Computed values

Ruddlesden-Popper-type Sr₅Ti₄O₁₃ with tin substituting for 2 of the titanium atoms in 2 formula units, lowest arrangement found, stress-free, space group Cc, the ideal Ruddlesden-Popper cell's axes a ≤ b by PBEsol (remark: the same calculation in r2SCAN+rVV10 missed its lab check; functionals disagree on whether it's polar; the cell is polar, so this may be a frozen ferroelectric's response) => polar soft-mode frequency ωSM along a 88 1/cm, soft TO mode frequency for E ∥ b 88 1/cm, frequency of the c-polarised soft phonon 174 1/cm, relative contribution of the soft mode to the lattice dielectric constant along a 0.11, b-axis soft-mode contribution normalized to the b-axis ionic dielectric constant 0.11, fraction of the c-axis ionic permittivity due to the soft mode 0.10
rocksalt CaO with 1 Ca replaced by Mg in a supercell of 16 formula units, all stresses zero, Im-3m, pseudo-cubic a ≤ b ≤ c by PBEsol (remark: the same calculation in r2SCAN+rVV10 missed its lab check) => polar soft-mode frequency ωSM along a 183 1/cm, soft TO mode frequency for E ∥ b 183 1/cm, frequency of the c-polarised soft phonon 183 1/cm, relative contribution of the soft mode to the lattice dielectric constant along a 0.20, b-axis soft-mode contribution normalized to the b-axis ionic dielectric constant 0.20, fraction of the c-axis ionic permittivity due to the soft mode 0.20
(Ta + Li)-doped rutile TiO₂ (16-f.u. cell, Ti sites substituted with 3 Ta and 1 Li), lowest-energy arrangement identified, zero stress, space group Cm (No. 8), axes of the ideal rutile cell with a ≤ b by PBEsol (remark: the same calculation in r2SCAN+rVV10 missed its lab check; the rutile cell can't hold a distortion that may lower it; functionals disagree on how polar it is; the cell is polar, so this may be a frozen ferroelectric's response; undoped rutile TiO2 comes out much too soft) => polar soft-mode frequency ωSM along a 43 1/cm, soft TO mode frequency for E ∥ b 43 1/cm, frequency of the c-polarised soft phonon 73 1/cm, relative contribution of the soft mode to the lattice dielectric constant along a 0.33, b-axis soft-mode contribution normalized to the b-axis ionic dielectric constant 0.33, fraction of the c-axis ionic permittivity due to the soft mode 0.16
Ruddlesden-Popper-type Sr₅Ti₄O₁₃ with zirconium substituting for 2 of the titanium atoms in 2 formula units, lowest arrangement found, stress-free, space group Cc, the ideal Ruddlesden-Popper cell's axes a ≤ b by PBEsol (remark: the same calculation in r2SCAN+rVV10 missed its lab check; the cell is polar, so this may be a frozen ferroelectric's response) => polar soft-mode frequency ωSM along a 119 1/cm, soft TO mode frequency for E ∥ b 119 1/cm, frequency of the c-polarised soft phonon 218 1/cm, relative contribution of the soft mode to the lattice dielectric constant along a 0.11, b-axis soft-mode contribution normalized to the b-axis ionic dielectric constant 0.11, fraction of the c-axis ionic permittivity due to the soft mode 0.18